gaseous PtMe3(NH2)⁻ (anion of: amidotrimethylplatinum) was studied in ωB97M-V//ωB97X-D3(BJ), where its ground-state spin multiplicity equals 2.